Calculated properties

α-alumina (R-3c), N atom occupying an O lattice site complexed with a N atom occupying an O lattice site (N<sub>O</sub>–N<sub>O</sub>), charge +1, spin 1/2, about C1 symmetry, nucleus: Al with 4 O at 1.76 to 2.22 Å and 2 N at 1.86 to 2.05 Å, 2.05 Å from the atom with the most spin; HSE06 (remark: the isotropic part lacks core polarization); ²⁷Al principal hyperfine constant A<sub>ii</sub> (smallest in magnitude) -14.4 MHz; intermediate-magnitude principal component of A(²⁷Al) -25.5 MHz; largest-magnitude principal value of the ²⁷Al hyperfine tensor -26.7 MHz
aluminum nitride (AlN), N vacancy (V<sub>N</sub>), charge -2, spin 1/2, about Cs symmetry, nucleus: Al with 3 N at 2.02 to 2.04 Å, with the most spin; HSE06 (remark: the isotropic part lacks core polarization); ²⁷Al principal hyperfine constant A<sub>ii</sub> (smallest in magnitude) -4.24 MHz; intermediate-magnitude principal component of A(²⁷Al) 22.7 MHz; largest-magnitude principal value of the ²⁷Al hyperfine tensor -35.7 MHz